hardystonite (ZnCa₂Si₂O₇), neutral zinc vacancy defect (v_Zn), Zn-rich; DFT-r2SCAN; Δμ_tot 0.0 Bohr magnetons